Calculated properties

Ti4CuNi (P4/mmm)
functional: PET-OMat-S (machine-learned potential)
C44: 82.22 GPa
isotropic Poisson ratio (VRH): 0.317
isotropic aggregate V_P: 5.861 km/s
isotropic aggregate V_S: 3.033 km/s
Debye temperature (elastic): 409.4 K

KSrBr₃ (#148)
functional: MACE-MPA-0 (machine-learned potential)
C44: 5.30 GPa
isotropic Poisson ratio (VRH): 0.341

Y₅GaSe₄ (#87)
functional: PET-OMAD-S (machine-learned potential)
C44: 23.13 GPa
frequency of the highest optical mode at Γ in the computed cell: 207.0 1/cm
isotropic Poisson ratio (VRH): 0.281
isotropic aggregate V_P: 4.602 km/s
isotropic aggregate V_S: 2.538 km/s
Debye temperature (elastic): 294.3 K

TiPtAuCu (I-4m2)
functional: EAM (force field)
C44: 64.83 GPa
isotropic Poisson ratio (VRH): 0.385
isotropic aggregate V_P: 4.039 km/s
isotropic aggregate V_S: 1.746 km/s
Debye temperature (elastic): 237.7 K

Mg₂Y₃In (#123)
functional: PET-OMAD-S (machine-learned potential)
C44: 42.75 GPa
isotropic Poisson ratio (VRH): 0.307
isotropic aggregate V_P: 4.018 km/s
isotropic aggregate V_S: 2.122 km/s
Debye temperature (elastic): 238.0 K

CoPt₄Pd (#123)
functional: PET-OMat-S (machine-learned potential)
C44: 74.08 GPa
isotropic Poisson ratio (VRH): 0.351
isotropic aggregate V_P: 4.075 km/s
isotropic aggregate V_S: 1.950 km/s
Debye temperature (elastic): 265.9 K

ordered LiMg₀.₅Zn₀.₅N (#160)
functional: PET-OMat-S (machine-learned potential)
C44: 97.26 GPa
isotropic Poisson ratio (VRH): 0.199
isotropic aggregate V_P: 7.698 km/s
isotropic aggregate V_S: 4.718 km/s
Debye temperature (elastic): 715.0 K

Rh₄Ag₅ (#139)
functional: PET-OMAD-S (machine-learned potential)
C44: 60.55 GPa
frequency of the highest optical mode at Γ in the computed cell: 193.6 1/cm
isotropic Poisson ratio (VRH): 0.364
isotropic aggregate V_P: 4.373 km/s
isotropic aggregate V_S: 2.021 km/s
Debye temperature (elastic): 273.9 K

Ag₁₂In₂Sn (#87)
functional: PET-OMat-S (machine-learned potential)
C44: 34.39 GPa
frequency of the highest optical mode at Γ in the computed cell: 133.2 1/cm
formation energy referenced to the I4/m phases of Ag₄In and Ag₄Sn: 2.002 meV/atom
isotropic Poisson ratio (VRH): 0.400
isotropic aggregate V_P: 3.282 km/s
isotropic aggregate V_S: 1.339 km/s

Zr₄PdAu (#123)
functional: PET-OMat-S (machine-learned potential)
C44: 61.49 GPa
isotropic Poisson ratio (VRH): 0.344
isotropic aggregate V_P: 4.338 km/s
isotropic aggregate V_S: 2.118 km/s
Debye temperature (elastic): 257.7 K

Co₂NiGa₃ (#164)
functional: SevenNet-0 (machine-learned potential)
C44: 39.42 GPa
isotropic Poisson ratio (VRH): 0.380
isotropic aggregate V_P: 5.141 km/s
isotropic aggregate V_S: 2.261 km/s
Debye temperature (elastic): 331.4 K

SrBi2TiO6 (R3)
functional: SevenNet-l3i5 (machine-learned potential)
C44: 22.12 GPa
isotropic Poisson ratio (VRH): 0.368

Ag₂HgGeTe₄ (#121)
functional: GGA-PBEsol
C44: 20.52 GPa
isotropic Poisson ratio (VRH): 0.367
isotropic aggregate V_P: 3.142 km/s
isotropic aggregate V_S: 1.441 km/s
Debye temperature (elastic): 153.4 K

Ni₇Cu₂ (#162)
functional: EAM (force field)
C44: 65.24 GPa
isotropic Poisson ratio (VRH): 0.314
isotropic aggregate V_P: 5.610 km/s
isotropic aggregate V_S: 2.924 km/s
Debye temperature (elastic): 435.2 K

ordered Cs₀.₅K₀.₅ZnAs (#164)
functional: PET-MAD-S 1.6 (machine-learned potential)
C44: 16.33 GPa
isotropic Poisson ratio (VRH): 0.214
isotropic aggregate V_P: 3.930 km/s
isotropic aggregate V_S: 2.371 km/s
Debye temperature (elastic): 255.9 K

YTiPt (#189)
functional: SevenNet-l3i5 (machine-learned potential)
C44: 21.20 GPa
frequency of the highest optical mode at Γ in the computed cell: 229.4 1/cm
isotropic Poisson ratio (VRH): 0.397
isotropic aggregate V_P: 4.021 km/s
isotropic aggregate V_S: 1.663 km/s
Debye temperature (elastic): 203.9 K

ScRuNiSi₂ (#119)
functional: SevenNet-0 (machine-learned potential)
C44: 31.60 GPa
isotropic Poisson ratio (VRH): 0.389
isotropic aggregate V_P: 5.832 km/s
isotropic aggregate V_S: 2.485 km/s
Debye temperature (elastic): 339.4 K

TiTa2Mo6 (P-31m)
functional: EAM (force field)
C44: 90.62 GPa
isotropic Poisson ratio (VRH): 0.309
isotropic aggregate V_P: 5.628 km/s
isotropic aggregate V_S: 2.958 km/s
Debye temperature (elastic): 388.4 K

B₂NP (#115)
functional: PET-OMat-S (machine-learned potential)
C44: 211.0 GPa
isotropic Poisson ratio (VRH): 0.160
empirically estimated Vickers hardness: 29.27 GPa
isotropic aggregate V_P: 12.24 km/s
isotropic aggregate V_S: 7.782 km/s
Debye temperature (elastic): 1241 K

ordered TiIn₀.₈Al₀.₂ (#123)
functional: SevenNet-l3i5 (machine-learned potential)
C44: 44.59 GPa
isotropic Poisson ratio (VRH): 0.362
isotropic aggregate V_P: 4.745 km/s
isotropic aggregate V_S: 2.207 km/s
Debye temperature (elastic): 280.2 K

Ba₂TeH₂ (#139)
functional: r²SCAN
C44: 17.32 GPa
isotropic Poisson ratio (VRH): 0.262
isotropic aggregate V_P: 3.367 km/s
isotropic aggregate V_S: 1.914 km/s
Debye temperature (elastic): 211.2 K

Hg₂GePbP₄ (#82)
functional: MACE-MPA-0 (machine-learned potential)
C44: 16.95 GPa
isotropic Poisson ratio (VRH): 0.368
isotropic aggregate V_P: 3.361 km/s
isotropic aggregate V_S: 1.535 km/s
Debye temperature (elastic): 175.1 K

CsInVCl₆ (#149)
functional: MACE-MPA-0 (machine-learned potential)
remark: not the ground state
C44: 4.24 GPa
isotropic Poisson ratio (VRH): 0.309
isotropic aggregate V_P: 2.812 km/s
isotropic aggregate V_S: 1.479 km/s
Debye temperature (elastic): 152.2 K

ordered Cs₀.₅Rb₀.₅HBr₂ (#97)
functional: PET-OMat-S (machine-learned potential)
C44: 4.22 GPa
frequency of the highest optical mode at Γ in the computed cell: 902.5 1/cm
isotropic Poisson ratio (VRH): 0.286
isotropic aggregate V_P: 2.214 km/s
isotropic aggregate V_S: 1.213 km/s
Debye temperature (elastic): 123.1 K